According to r2SCAN, monoclinic PdHF₆ (C2/m) has a maximum local magnetic moment of 0.35 μ_B, a magnetization of 0.00 T and an energy change from FM to the most stable non-FM ordering of -5 meV per magnetic atom. At the r²SCAN+rVV10 level, Zn2Cr5(PO4)6 (P-1) shows a maximum local magnetic moment of 3.08 μ_B, a magnetization of 0.00 T and an energy change from FM to the most stable non-FM ordering of -12 meV per magnetic atom. According to r2SCAN, monoclinic BaAgS₂O₈ (C2/m) has a maximum local magnetic moment of 0.48 μ_B, a magnetization of 0.00 T and an energy change from FM to the most stable non-FM ordering of -32 meV per magnetic atom. According to r2SCAN, trigonal ScMn₂O₆ (P3̄1m) has a maximum local magnetic moment of 2.31 μ_B, a magnetization of 0.64 T, an unsigned degree of spin polarisation at E_F of 100 % and an energy change from FM to the most stable non-FM ordering of 23 meV per magnetic atom.